Computed values

HSE06 predicts that an added W atom (bonded to 5 O at 1.75 to 1.96 Å; 2.2 Å into the amorphous InGa3Zn2O8 from the interface) at W on Ga's site with added H (charge +4; 2.5 Å into the amorphous InGa3Zn2O8 from the interface) in a stack of a-Al$_2$O$_3$/a-InGa$_3$Zn$_2$O$_8$ stack (remark: one small model of the interface; includes a wider rearrangement of the stack; an unsure alignment; a lower structure may be missing) has an intrinsic-atomic-orbital (IAO) charge of W (ground state) of 2.05 e.